r2SCAN+rVV10 run on one H2S molecule on free-standing nanoporous graphene (one C6 ring removed, 6 pore-edge C atoms replaced by O) (remark: r2SCAN+rVV10 missed its lab check on the few such cases measured) finished: relative energy of the membrane-crossing TS (free gas + sheet = 0) = 0.96 eV, physical adsorption energy (negative = energetically favorable) = -0.261 eV, diffusion barrier through the sheet, starting from the physisorption site = 1.22 eV
HSE06-D3(BJ) on r2SCAN+rVV10 geometries run on one CO molecule on free-standing monolayer h-BN with a triangular nine-atom hole (six B and three N) whose 9 rim atoms each carry one H (remark: r2SCAN+rVV10 missed its lab check on the few such cases measured; partly strain, at r2SCAN+rVV10's lattice constant) finished: relative energy of the membrane-crossing TS (free gas + sheet = 0) = 0.039 eV, barrier to pass through the sheet from its deepest physisorption well = 0.233 eV, barrier E_b from the well in the pore to the highest-energy point of the transit = 0.233 eV